Q: What does r2SCAN+rVV10 give for Na2BaSiS4 (space group I-42m)?
A: The formation enthalpy is -1.54 eV per atom.

Task: estimate the r2SCAN meta-GGA result for TaRh2Cu (space group Fm-3m).
Answer: electronic DOS at the Fermi energy 0.23 per eV per atom

Task: estimate the r2SCAN meta-GGA result for La3Mg4In4 (space group Immm).
Answer: hyperbolic spectral bandwidth Δ(ħω) 0.00 eV and average interband contribution to Im(ε) in the 800–2500 nm range 28

Task: estimate the HSE06 hybrid DFT result for Cd(SH)Cl (space group Pmn2_1).
Answer: calculated smallest direct gap 3.03 eV and bandgap calculated with spin–orbit coupling (SOC) 2.91 eV

Task: estimate the r2SCAN meta-GGA result for MgGa2Al2 (space group I4/mmm).
Answer: Fermi-level DOS projected onto Ga 4s orbitals (per eV per Ga atom) 0.067, Fermi-level DOS projected onto Ga 4p orbitals (per eV per Ga atom) 0.22 and Fermi-level DOS projected onto Al 3p orbitals (per eV per Al atom) 0.17

Task: estimate the r2SCAN+U result for NiV2O6 (space group C2/c).
Answer: average Ni Bader charge 1.44 e, average V Bader charge 2.32 e and average O Bader charge -1.01 e

Task: estimate the r2SCAN meta-GGA result for CuRuO3F (space group P-1).
Answer: θ_CW -303 K

Q: What does r2SCAN meta-GGA give for Li3AtCl2 (space group Imm2)?
A: The calculated smallest direct gap is 3.91 eV, the bandgap calculated with spin–orbit coupling (SOC) is 3.42 eV and the calculated smallest same-k valence-to-conduction gap with SOC is 3.42 eV.

Q: What does r2SCAN meta-GGA give for Cr3RuIr4 (space group Pmma)?
A: The principal component of the electric field gradient at the ruthenium site is -3.47 ×10²¹ V/m², the η_Q(Ru) is 0.17, the magnitude of e²qQ/h at the Ru site is 38.6 MHz and the Ru NQR frequency ν_NQR (highest line) is 11.5 MHz.

Q: What does r2SCAN+rVV10 give for CsK2TaPo4 (space group I-42m)?
A: The volume is 43.0 A^3/atom.

Task: estimate the r2SCAN meta-GGA result for YPt4Ge12 (space group Im-3).
Answer: Bader volume averaged over Y sites 17.5 Å³, Bader volume averaged over Pt sites 22.2 Å³ and Bader volume averaged over Ge sites 17.9 Å³

Q: What does r2SCAN meta-GGA give for BaNp(PO4)2 (space group C2/c)?
A: The stiffness coefficient c11 is 127 GPa, the stiffness coefficient c12 is 47.8 GPa, the stiffness coefficient c13 is 49.9 GPa, the stiffness coefficient c22 is 165 GPa, the stiffness coefficient c23 is 51.5 GPa and the stiffness coefficient c33 is 115 GPa.

Task: estimate the r2SCAN meta-GGA result for ZrNiIr (space group Imma).
Answer: stiffness coefficient c11 353 GPa, stiffness coefficient c12 149 GPa, stiffness coefficient c13 179 GPa, stiffness coefficient c22 378 GPa, stiffness coefficient c23 152 GPa and stiffness coefficient c33 326 GPa

Task: estimate the r2SCAN meta-GGA result for Y3Ag4Al2 (space group C2/m).
Answer: average Y Bader charge 1.68 e, average Ag Bader charge -1.45 e and average Al Bader charge 0.38 e

Q: What does r2SCAN + SOC give for KBiSn2F8 (space group P2/m)?
A: The spin splitting of the valence band is 0.00 meV, the spin-splitting parameter α of the valence band is 0.00 eV Å, the spin splitting of the conduction band is 0.00 meV and the spin-splitting coefficient α for conduction electrons is 0.00 eV Å.

Q: What does r2SCAN meta-GGA give for Nd2Ni12P7 (space group P-6)?
A: The Bader volume averaged over Nd sites is 16.7 Å³, the Bader volume averaged over Ni sites is 10.7 Å³ and the Bader volume averaged over P sites is 14.6 Å³.